When an O vacancy near the interface of amorphous HfO2 on amorphous SiO2 (1.5 Å into the amorphous SiO2 from interface 1) is calculated with r2SCAN meta-GGA (remark: one site in one model; shallow levels aren't counted), the thermodynamically stable charge state with E_F at the valence band maximum of amorphous HfO2 is 2 e and the equilibrium charge state at E_F = E_C in a-HfO2 is 0.00 e.